Crystal; Symmetry; Case; Functional; Remark; Result; experiment
wurtzite-stannite copper cadmium tin sulfide; -; P replacing S (site 1 of 3), 1 out of 16; hybrid DFT (HSE06); -; "calculated largest energy gap near the Fermi level 0.990 eV; calculated E_LUMO − E_HOMO 0.000 eV"; undoped Cu2CdSnS4 (I-42m): band gap 1.37 eV
HgGaTeI; -; neutral Ga-on-Te antisite in a sheet, 36-atom cell; hybrid DFT (HSE06); -; "calculated largest energy gap near the Fermi level 1.234 eV; total magnetic moment per cell 1 μ_B; max. atomic spin moment ms 0.134 μ_B"; -
cubic zirconium nitride; -; -; LDA (VWN); -; D(E) averaged from about 0.4 eV below to about 0.4 eV above EF 0.323 states/eV per atom; -
(11-20)-oriented CuGeAsS surface; R3m, rhombohedral; 7.6 Å slab; DFT (PBEsol); -; CBM depth below vacuum 4.7 eV; -
TaW2Mo8; C2/m; (110) surface, 8.3 Å film; MACE-MPA-0 (machine-learned potential); -; surface energy per unit area 3.3 J m-2; -
ZrPtSe₂Te₂; P3m1, trigonal; neutral Zr on the Pt site (next to 3 Se and 3 Te), supercell of 36 atoms; rVV10; -; D(E) averaged from about 0.4 eV below to about 0.4 eV above EF 0.408 states/eV per atom; -
Ag₂CrGaF₈; Cmmm, orthorhombic; neutral missing F atom (next to 1 Ga), supercell of 24 atoms; r²SCAN+rVV10; -; "total magnetic moment per cell 7 μ_B; max. atomic spin moment ms 2.529 μ_B"; -
Pu₂Ni₂In; P4/mbm, tetragonal; -; DFT-LDA; not the ground state; calculated VBM–CBM gap 0.0 eV; -
magnesium metasilicate perovskite; -; Pb replacing Si, x_Pb = 12.5%; DFT (PBEsol); -; "calculated largest energy gap near the Fermi level 3.311 eV; calculated E_LUMO − E_HOMO 3.311 eV"; undoped MgSiO3 (enstatite, Pbca): band gap 8.8 eV (300 K, normal-incidence specular reflectance)
6R-tantalum diselenide; -; Bi replacing Se (site 1 of 4), 1 out of 16; rev-vdW-DF2; doubtful: it includes the strain energy of another functional's geometry; energy of substitution 1.9 eV; -
alpha-Ga2O3; R-3c; Pt substituting for Ga, 1 in 16; hybrid DFT (HSE06); -; "calculated largest energy gap near the Fermi level 2.321 eV; calculated E_LUMO − E_HOMO 1.524 eV; total magnetic moment per cell 1 μ_B; max. atomic spin moment ms 0.605 μ_B"; undoped Ga2O3 (α, corundum, R-3c): band gap 5.1 eV
Pt3Al; Pm-3m; Ge substituting for Al, 1 in 8; r²SCAN+SOC; doubtful: it includes the strain energy of another functional's geometry; energy of substitution 1.8 eV; -
RbNdO₂; R-3m, rhombohedral; -; mBEEF; -; net magnetization 0.8 μ_B/atom; -
Mg₃LaRh₈; Cm, monoclinic; neutral missing Rh atom (site 2 of 4), supercell of 36 atoms; SG4; -; D(E) averaged from about 0.4 eV below to about 0.4 eV above EF 0.952 states/eV per atom; -
TiNbMo; P3m1, trigonal; -; DFT (PBEsol); -; D(E) averaged from about 0.4 eV below to about 0.4 eV above EF 1.143 states/eV per atom; -
La₂Rh₄CuSn₃; P-4m2, tetragonal; neutral Sn self-interstitial, supercell of 30 atoms; DFT (PBEsol); -; D(E) averaged from about 0.4 eV below to about 0.4 eV above EF 0.556 states/eV per atom; -